[HSE06 on r²SCAN geometries] amorphous In-Ga-Zn oxide (In:Ga:Zn = 3:1:2), Zn atom (bonded to 4 O; 3.19 Å from the defect) at an O vacancy (charge +2; the missing O was bonded to 2 In, 1 Ga and 1 Zn; nearest metals In at 2.0 Å, Ga at 2.1 Å, In at 2.6 Å, Zn at 2.8 Å and Zn at 3.2 Å) (remark: such values missed their lab check; a learned potential made the glass; includes a lasting rearrangement of the glass): ⁶⁷Zn C_Q = -12.0 MHz
[r²SCAN] BeTe in F-43m, (111) surface, 19.6 Å slab, with a stepped cut in a cell of 8.01 × 8.01 Å at 60°, on one of the slab's two faces, for the Be atom 1.62 Å below the outermost atom (remark: may depend on the slab's thickness): partial charge from Bader analysis = 1.53 e, nearest Be–Te separation = 2.387 Å
[r²SCAN+rVV10 + harmonic transition-state theory on rescaled r²SCAN geometries and vibrations] Ti in P63/mmc, P migration by the interstitial mechanism, in the fastest direction, within the (001) plane, under 1 bar each of PH3 and H2, as if the solution stayed dilute and no compound formed (remark: not checked against measurements; reaching this path from the most stable site may cost more; beyond the dilute limit, so only a formal value): common logarithm of the permeability coefficient in atoms per metre per second at 100 °C = 32.0, common logarithm of the permeability coefficient in atoms per metre per second at 400 °C = 28.3, common logarithm of the permeability coefficient in atoms per metre per second at 800 °C = 26.8
[HSE] α-Al₂O₃ in R3̄c, complex formed by a Zr-on-Al substitution and a Zr-on-Al substitution, charge +1, spin 1/2, about D3 symmetry, nucleus: Al with 6 O at 1.84 to 1.97 Å, 3.27 Å from the atom with the most spin, mean of 6 alike (remark: the isotropic part lacks core polarization): isotropic hyperfine parameter a for ²⁷Al = 0.70 MHz, b(²⁷Al) = (A∥ − A_iso)/2 = 0.30 MHz